First-principles data

## Al2 As1 In2 Sb3 (space group Pmm2), under biaxial strain of -1.6% in the (100) plane
GGA-PBEsol results
lattice parameter a: 4.457 Å
b-axis lattice constant: 4.355 Å
c-axis lattice parameter: 12.17 Å
theoretical density: 5.089 g/cm³
mean nearest-neighbour distance: 2.633 Å
smallest first-neighbour distance of indium: 2.644 Å

## Cd2TiSnO6 (space group R3), +1.6% biaxial strain in the (0001) plane
r²SCAN results
lattice parameter a: 5.474 Å
c-axis lattice parameter: 14.72 Å
theoretical density: 6.359 g/cm³
mean nearest-neighbour distance: 2.042 Å
smallest first-neighbour distance of oxygen: 1.929 Å
distance from O to its farthest first-shell neighbor: 2.411 Å

## Ba2 Bi1 S6 Ta1 (space group Fm-3m), P = 8 GPa
GGA-PBEsol results
lattice parameter a: 9.823 Å
theoretical density: 6.005 g/cm³
mean nearest-neighbour distance: 2.595 Å
smallest first-neighbour distance of sulfur: 2.349 Å
distance from S to its farthest first-shell neighbor: 2.563 Å
change in cell volume: -8.994 %

## Ti4MoN5 (space group R-3m)
GGA-PBEsol results
lattice parameter a: 2.969 Å
c-axis lattice parameter: 36.95 Å
theoretical density: 6.313 g/cm³
mean nearest-neighbour distance: 2.102 Å
smallest first-neighbour distance of nitrogen: 2.087 Å
distance from N to its farthest first-shell neighbor: 2.163 Å

## Al1 B3 N2 P2 (space group Amm2)
GGA-PBEsol results
lattice parameter a: 3.075 Å
b-axis lattice constant: 5.986 Å
c-axis lattice parameter: 8.837 Å
theoretical density: 3.050 g/cm³
mean nearest-neighbour distance: 1.772 Å

## Al2 Co1 Cu1 (space group P4/mmm), uniaxial strain ∥ [110]: +0.8%
GGA-PBEsol results
lattice parameter a: 2.855 Å
c-axis lattice parameter: 5.932 Å
theoretical density: 6.060 g/cm³
mean nearest-neighbour distance: 2.475 Å
smallest first-neighbour distance of cobalt: 2.448 Å
distance from Co to its farthest first-shell neighbor: 2.458 Å

## Al4 La3 O12 Y1 (space group Im-3m), P = 6 GPa
GGA-PBEsol results
lattice parameter a: 7.429 Å
theoretical density: 6.525 g/cm³
mean nearest-neighbour distance: 2.010 Å
smallest first-neighbour distance of oxygen: 1.857 Å
distance from O to its farthest first-shell neighbor: 1.857 Å
change in cell volume: -2.656 %

## Cu1 Li2 Nb1 O4 (space group P-6m2)
GGA-PBEsol results
lattice parameter a: 3.384 Å
c-axis lattice parameter: 9.154 Å
theoretical density: 4.285 g/cm³
mean nearest-neighbour distance: 1.958 Å

## Ge2InSbTe5 (space group Cm), +1.5% biaxial strain in the (100) plane
GGA-PBE results
lattice parameter a: 13.48 Å
b-axis lattice constant: 6.182 Å
c-axis lattice parameter: 9.928 Å
theoretical density: 5.618 g/cm³
mean nearest-neighbour distance: 2.810 Å
smallest first-neighbour distance of germanium: 2.739 Å
measured: unstrained Ge2InSbTe5 (trigonal, P-3m1): density = 6.4356 g/cm³ (X-ray density from lattice parameters)

## tetragonal PbTiO3 (space group P4mm), -0.5% uniaxial strain along [001]
GGA-PBEsol results
lattice parameter a: 3.880 Å
c-axis lattice parameter: 4.185 Å
theoretical density: 7.990 g/cm³
mean nearest-neighbour distance: 1.998 Å
smallest first-neighbour distance of lead: 2.499 Å
distance from Pb to its farthest first-shell neighbor: 2.786 Å
measured: unstrained PbTiO3 (P4mm): density = 7.9 g/cm³ (single crystal); unstrained PbTiO3 (tetragonal perovskite, P4mm): a = 3.902, c = 4.143 Å

## O4 Si1 W1 (space group F-43m), P = 1.5 GPa
GGA-PBEsol results
lattice parameter a: 8.077 Å
theoretical density: 3.478 g/cm³
mean nearest-neighbour distance: 1.666 Å

## Ga2 In1 P3 (space group Imm2), under biaxial strain of -1% in the (001) plane
GGA-PBEsol results
lattice parameter a: 3.897 Å
b-axis lattice constant: 11.71 Å
c-axis lattice parameter: 5.648 Å
theoretical density: 4.472 g/cm³
mean nearest-neighbour distance: 2.373 Å
smallest first-neighbour distance of gallium: 2.343 Å